Crystal	Case	Functional	Remark	Result
an extra Cl atom in amorphous WSi2	in one cell, at the most stable site, with nearby atoms W 2.40, W 2.47, Si 2.81 Å away	r²SCAN	a most stable site has a host atom moved to another place, and a lower one may have been missed; a learned potential made the glass	Cl vibrational frequency (frozen host, lowest of three modes) 191 cm⁻¹; partial-Hessian vibrational frequency (only the Cl atom displaced, middle of three modes) 261 cm⁻¹; Cl vibrational frequency (frozen host, highest of three modes) 304 cm⁻¹
interstitial Cl in the subsurface of Al/Sc-terminated Al3Sc(111)	Cl in its lowest-energy position at 2.15–4.3 Å depth, 1.1 atoms nm⁻²	rev-vdW-DF2	a host atom moved far off its site	Cl vibrational frequency (lowest of three modes, frozen lattice) 181 cm⁻¹; intermediate frequency among the three frozen-host vibrational modes of the chlorine atom 213 cm⁻¹; Cl vibrational frequency (highest of three modes, frozen lattice) 263 cm⁻¹
interstitial Cl in the subsurface of Al/Ni-terminated NiAl(110)	Cl in its lowest-energy position at 2.15–4.3 Å depth, 1.4 atoms nm⁻²	rev-vdW-DF2	-	Cl vibrational frequency (lowest of three modes, frozen lattice) 198 cm⁻¹; intermediate frequency among the three frozen-host vibrational modes of the chlorine atom 322 cm⁻¹; Cl vibrational frequency (highest of three modes, frozen lattice) 384 cm⁻¹
subsurface Cl_i in CuAl2(001) (θ phase, Al termination)	Cl in its lowest-energy position at 2.15–4.3 Å depth, 1.4 atoms nm⁻²	rev-vdW-DF2	metastable, as a structure with a displaced host atom lies lower	Cl vibrational frequency (lowest of three modes, frozen lattice) 158 cm⁻¹; intermediate frequency among the three frozen-host vibrational modes of the chlorine atom 170 cm⁻¹; Cl vibrational frequency (highest of three modes, frozen lattice) 254 cm⁻¹
additional Cl atom in a-Ti42Si8N50	in one cell, at the most stable site, with nearby atoms Ti 2.45, Ti 2.47, Ti 2.49, N 2.73, N 2.75, N 2.77, Ti 3.01 Å away	r²SCAN	a most stable site has a host atom moved to another place, and a lower one may have been missed; a learned potential made the glass	Cl vibrational frequency (frozen host, lowest of three modes) 211 cm⁻¹; partial-Hessian vibrational frequency (only the Cl atom displaced, middle of three modes) 261 cm⁻¹; Cl vibrational frequency (frozen host, highest of three modes) 320 cm⁻¹
interstitial Cl in the subsurface of Al-terminated RuAl(100)	most stable subsurface site within 2.15 Å of the surface, 1.4 Cl per nm²	rev-vdW-DF2	a host atom moved far off its site	Cl vibrational frequency (lowest of three modes, frozen lattice) 197 cm⁻¹; intermediate frequency among the three frozen-host vibrational modes of the chlorine atom 211 cm⁻¹; Cl vibrational frequency (highest of three modes, frozen lattice) 371 cm⁻¹
additional Cl atom in a-Ru50Ta50	in one cell, at the highest saddle of the easiest endless path, with nearby atoms Ru 2.32, Ta 2.39, Ru 2.49, Ru 2.50, Ta 2.60, Ta 2.61 Å away	r²SCAN	a learned potential made the glass; no mode is imaginary here, as the unstable one also moves the host	Cl vibrational frequency (frozen host, lowest of three modes) 116 cm⁻¹; partial-Hessian vibrational frequency (only the Cl atom displaced, middle of three modes) 184 cm⁻¹; Cl vibrational frequency (frozen host, highest of three modes) 369 cm⁻¹
an extra Cl atom in amorphous Ta4N5	in one cell, at the highest saddle of the easiest endless path, with nearby atoms Ta 2.36, N 2.38, N 2.43, N 2.52, N 2.52, Ta 2.58, Ta 2.63, Ta 2.99 Å away	r²SCAN	a learned potential made the glass; no mode is imaginary here, as the unstable one also moves the host	Cl vibrational frequency (frozen host, lowest of three modes) 86 cm⁻¹; partial-Hessian vibrational frequency (only the Cl atom displaced, middle of three modes) 306 cm⁻¹; Cl vibrational frequency (frozen host, highest of three modes) 421 cm⁻¹
interstitial Cl in the subsurface of Al/Rh-terminated RhAl(110)	Cl in its lowest-energy position at 2.15–4.3 Å depth, 1.3 atoms nm⁻²	rev-vdW-DF2	-	Cl vibrational frequency (lowest of three modes, frozen lattice) 241 cm⁻¹; intermediate frequency among the three frozen-host vibrational modes of the chlorine atom 347 cm⁻¹; Cl vibrational frequency (highest of three modes, frozen lattice) 363 cm⁻¹
additional Cl atom in a-Ti35Si22N43	in one cell, at the most stable site, with nearby atoms Ti 2.51, Ti 2.56, Ti 2.70, Ti 3.05, Ti 3.09 Å away	r²SCAN	a most stable site has a host atom moved to another place, and a lower one may have been missed; a learned potential made the glass	Cl vibrational frequency (frozen host, lowest of three modes) 173 cm⁻¹; partial-Hessian vibrational frequency (only the Cl atom displaced, middle of three modes) 192 cm⁻¹; Cl vibrational frequency (frozen host, highest of three modes) 247 cm⁻¹